MgZn2Be2Te5 (C2) by DFT (r2SCAN) => formation energy -0.60 eV/atom
Ac4Ti3O12 (R-3) by DFT (r2SCAN) => formation energy -3.65 eV/atom